Simulation summary

Task: estimate the DFT (r2SCAN) result for Rh3TmB2 (space group P6/mmm) (remark: 4f moments left out).
Answer: net magnetic moment 0.00 μB/atom

Q: What does PBEsol, harmonic give for RuGa2Sn (space group P42/mnm)?
A: The lowest optical phonon at Γ (negative if imaginary) by PBEsol is -22 cm⁻¹, the highest phonon at Γ without the LO shift by PBEsol is 299 cm⁻¹, the lowest phonon among the waves that double the cell (negative if imaginary) by PBEsol is -18 cm⁻¹, the most imaginary phonon (negative, or 0 if there is none) by PBEsol is -22 cm⁻¹ and the top of the phonon spectrum by PBEsol is 300 cm⁻¹.